First-principles data

formula  case  theory  remark  defect formation energy at the electrode Fermi level, referenced to N2 molecules [eV]
N vacancy in a stack of monoclinic HfO2(010) between TiN(001) electrodes with 3.7 more O per nm²  4.2 Å inside the electrode from interface 1, at a site bonded to 6 Ti, 9.4×10¹³ per cm²  PBEsol  one site in one model; includes a wider rearrangement of the stack; not checked against measurements  2.50